{"formula": "AlMe3 adsorbed on amorphous SiO2 with 4.1 Si-CH3 per nm²", "case": "coverage 0.69 per nm², intact", "xc": "r²SCAN+rVV10", "remark": "one small patch, and a learned potential made the glass; at best metastable, as a reacted form is lower in r2SCAN+rVV10", "net Bader charge on the adsorbate [e]": 0.02, "vacuum level shift on adsorption [eV]": 0.60}
{"formula": "CH3CH2CH adsorbate on Mo(321)", "xc": "r²SCAN+rVV10//rev-vdW-DF2", "remark": "the same calculation in rev-vdW-DF2 missed its lab check", "formation energy (against CH4(g) and H2(g)) [eV]": 1.43}
{"formula": "amorphous InGaZnO4 of low density (4.75 g/cm³)", "case": "Zn atom (bonded to 4 O; 2.56 Å from the defect) at an O vacancy holding one H (charge +1; as H on metal; the missing O was bonded to 2 Ga and 1 Zn; nearest metals Zn at 2.0 Å, Ga at 2.5 Å, Ga at 3.3 Å, In at 3.6 Å and In at 3.7 Å)", "xc": "LAK on r²SCAN geometries", "remark": "such values missed their lab check; a learned potential made the glass; includes a lasting rearrangement of the glass", "quadrupole coupling C_Q of ⁶⁷Zn [MHz]": 29.8}
{"formula": "a free-standing (001) film of 6 cation layers cut from monoclinic (P21/c) HfO2", "case": "with 1 × (O replaced by NH) on each face per 26 Å² cell", "xc": "PBEsol on r²SCAN+rVV10 geometries", "remark": "not checked against measurements; sensitive to the arrangement of H", "magnitude of the difference between its faces' vacuum levels [eV]": 0.00}